Calculated properties

We ran transition-state theory on r2SCAN+rVV10 (no better than guessing on published processes) on the initial uptake of bis(ethylcyclopentadienyl)ruthenium after the inhibitor trimethoxy(propyl)silane (100 Pa; a layer with a one-molecule gap in each cell wherever it stays) on bare Ru(0001) surface versus a methylated amorphous SiO2 surface used to model SiOCH, with 2.8 Si-CH3 and 1.4 OH per nm² (precursor pressure of 10 Pa) (remark: this method missed its lab check on sticking probabilities; first steps on ideal surfaces, not a film's selectivity; one patch of a glass that a learned potential made; the limits are for a further step that takes 1 s or no time; the slab may have a lower form; this approach missed its lab check on selectivity; uptake on SiOCH may be too high) and found that its lower limit of log10 of the uptake rate on Ru(0001) over that on SiOCH (150 °C) is 18.8 and its upper limit of log10 of the uptake rate on Ru(0001) over that on SiOCH (150 °C) is 22.8.